Computed values

compound & space group & system & method & calculated max. energy gap near E_F [eV] & calculated E_LUMO − E_HOMO [eV] \\
\hline
HgZn₂SSe₂ & I4̄m2, No. 119 & - & HSE06 hybrid DFT & 1.400 & 1.400 \\
ordered Sc₀.₂₅In₀.₂₅Ga₀.₅N & R3̄m, No. 166 & - & HSE12s & 2.751 & 2.751 \\
Cu₂AlBS₄ & I4̄, No. 82 & - & r2SCAN+D3(BJ)-ATM & 2.132 & 2.132 \\
Mg₂Al₂Se₃Te₂ & P3̄m1, No. 164 & neutral Xeᵢ center, 63 atoms/cell & HSE06+D3(BJ) & 2.638 & 2.638 \\